Calculated properties

Within r2SCAN+rVV10, BiZnSr₂Sb (space group Cmc2₁, orthorhombic) is found to have an elastic modulus c44 of 16.4 GPa, an elastic modulus c55 of 29.1 GPa and an elastic modulus c66 of 34.2 GPa.
Within DFT-r2SCAN, YSc2Pt (space group Cmcm) is found to have an elastic modulus c44 of 21.6 GPa, an elastic modulus c55 of 32.8 GPa and an elastic modulus c66 of 27.9 GPa.
Al₂Ta₂Ti₅ (space group C2/m, monoclinic) was studied in DFT-r2SCAN, where its elastic modulus c44 equals 98.9 GPa, its elastic modulus c55 equals 45.7 GPa, its elastic modulus c66 equals 99.0 GPa, its elastic modulus c15 equals 5.7 GPa, its elastic modulus c25 equals 9.6 GPa and its elastic modulus c35 equals -2.0 GPa.
YMg2Pd4Al (space group R-3m) was studied in DFT-r2SCAN, where its elastic modulus c11 equals 173 GPa, its elastic modulus c12 equals 84.1 GPa, its elastic modulus c13 equals 79.9 GPa, its elastic modulus c33 equals 126 GPa, its elastic modulus c44 equals 25.8 GPa and its elastic modulus c14 equals -10.3 GPa.
Within DFT-r2SCAN, Sn₂CoLa₂ (space group C2/m, monoclinic) is found to have an elastic modulus c11 of 105 GPa, an elastic modulus c12 of 33.4 GPa, an elastic modulus c13 of 19.6 GPa, an elastic modulus c22 of 108 GPa, an elastic modulus c23 of 45.8 GPa and an elastic modulus c33 of 90.0 GPa.
Within DFT-r2SCAN, ordered BaMg₀.₇₅Zn₀.₂₅ (space group P4/mmm, tetragonal) is found to have an elastic modulus c11 of 27.7 GPa, an elastic modulus c12 of 11.5 GPa, an elastic modulus c13 of 14.0 GPa, an elastic modulus c33 of 26.1 GPa, an elastic modulus c44 of 17.7 GPa and an elastic modulus c66 of 16.8 GPa.
Within r2SCAN+rVV10, beryllium telluride (space group R-3m, rhombohedral) is found to have an elastic modulus c11 of 110 GPa, an elastic modulus c12 of 24.5 GPa, an elastic modulus c13 of 5.8 GPa, an elastic modulus c33 of 28.5 GPa, an elastic modulus c44 of 6.5 GPa and an elastic modulus c14 of -2.7 GPa.
Zn₉Hf₂Y (space group R-3m, rhombohedral) was studied in DFT-r2SCAN, where its elastic modulus c11 equals 184 GPa, its elastic modulus c12 equals 66.2 GPa, its elastic modulus c13 equals 70.7 GPa, its elastic modulus c33 equals 181 GPa, its elastic modulus c44 equals 66.9 GPa and its elastic modulus c14 equals -3.0 GPa.
Within r2SCAN+rVV10, Sn₆Te₃Se₂S (space group C2/m, monoclinic) is found to have an elastic modulus c11 of 92.2 GPa, an elastic modulus c12 of 25.3 GPa, an elastic modulus c13 of 38.6 GPa, an elastic modulus c22 of 91.8 GPa, an elastic modulus c23 of 38.7 GPa and an elastic modulus c33 of 74.1 GPa.
Within DFT-r2SCAN, Al₇Ag₂CaSr₂ (space group R-3m, rhombohedral) is found to have an elastic modulus c11 of 111 GPa, an elastic modulus c12 of 34.3 GPa, an elastic modulus c13 of 36.9 GPa, an elastic modulus c33 of 130 GPa, an elastic modulus c44 of 41.0 GPa and an elastic modulus c14 of -3.2 GPa.
BaZnOS (space group P3m1) was studied in DFT-r2SCAN, where its elastic modulus c11 equals 101 GPa, its elastic modulus c12 equals 47.5 GPa, its elastic modulus c13 equals 44.9 GPa, its elastic modulus c33 equals 90.0 GPa, its elastic modulus c44 equals 28.8 GPa and its elastic modulus c14 equals -14.3 GPa.
Within DFT-r2SCAN, Ga₂CuSr (space group Cmcm, orthorhombic) is found to have an elastic modulus c44 of 25.2 GPa, an elastic modulus c55 of 50.5 GPa and an elastic modulus c66 of 14.9 GPa.